CuNiS$_2$ (P6$_3$/mmc) by WC => mean atomic volume 15.9 A^3/atom